Calculated properties

Within PBE0-D3(BJ)//ωB97X-D3(BJ), the gas-phase dipolar dissociation e⁻ + MoO2Cl2(AsH3) → MoO2Cl2⁻ + AsH3⁺ + e⁻ (remark: not checked against measurements) is found to have a thermochemical threshold energy at 0 K of 7.19 eV.

Within B2GP-PLYP-D3(BJ)//ωB97X-D3(BJ), the gas-phase dissociative electron attachment e⁻ + InBr3(thf) → InBr3⁻ + THF (thf: tetrahydrofuran) (remark: not checked against measurements) is found to have a thermochemical threshold energy at 0 K of -1.25 eV.